Sn3S2Se4 [P3m1], point defect Bi(Sn) (site 2 of 3), 1 in every 12 substituted; DFT-r2SCAN (remark: doubtful: it includes the strain energy of another functional's geometry); substitution energy 1.1 eV
PtHfS2Se2 [Pm], point defect P(Se) (next to 2 Hf and 1 Pt), 1 in every 8 substituted; vdW-DF-C09 (remark: doubtful: it includes the strain energy of another functional's geometry); substitution energy 1.6 eV
Mo4W3 [R3m], point defect Ta(W) (next to 4 Mo and 4 W), 1 in every 12 substituted; SevenNet-l3i5 (machine-learned potential); substitution energy -0.5 eV
SnCdPb4Te6 [P-3m1], point defect Sb(Pb) (site 2 of 2), 1 in every 12 substituted; DFT-PBE (remark: doubtful); substitution energy 1.1 eV
In2AlGaAs3Sb [Pmm2], Sn substituting for In, 1 in 8; PET-OMAD-S (machine-learned potential); substitution energy 0.4 eV
GaAs, point defect Pb(Ga), 1 in every 16 substituted; MACE-MPA-0 (machine-learned potential); substitution energy 1.4 eV
AlGa5As4Sb2 [P1], point defect Cd(Ga) (site 3 of 5), 1 in every 10 substituted; DFT-r2SCAN (remark: doubtful); substitution energy 1.1 eV
Ag2InGaTe4 [I-4], Sn substituting for Ga, 1 in 4; PET-OMat-S (machine-learned potential); substitution energy 0.7 eV